GeSb2Se4 (R3m) was studied in r²SCAN+rVV10 (remark: doubtful: it includes the strain energy of another functional's geometry), where its enthalpy of formation equals -0.2 eV atom⁻¹.
Within WC, Hf2ZrTa3N6 (P3m1) (remark: doubtful: it includes the strain energy of another functional's geometry) is found to have an enthalpy of formation of -1.8 eV atom⁻¹.
Within PBE, TiSiO4 (P2) (remark: doubtful: it includes the strain energy of another functional's geometry) is found to have an enthalpy of formation of -2.8 eV atom⁻¹.
Within r²SCAN, Ru3NiSi8 (Pm-3m) (remark: doubtful: it includes the strain energy of another functional's geometry) is found to have an enthalpy of formation of -0.3 eV atom⁻¹.
Within PBEsol, SnMgCS (R3m) is found to have an enthalpy of formation of 0.4 eV atom⁻¹.
Ga2Co5FeTi4 (Amm2) was studied in SevenNet-0 (machine-learned potential), where its enthalpy of formation equals -0.4 eV atom⁻¹.
Janus PtSSe (P3m1) was studied in PBE+D3(BJ), where its enthalpy of formation equals -0.4 eV atom⁻¹.
Within SevenNet-0 (machine-learned potential), Sn2Hf2S3TeSe4 (Pm) (remark: doubtful: it includes the strain energy of another functional's geometry) is found to have an enthalpy of formation of -0.9 eV atom⁻¹.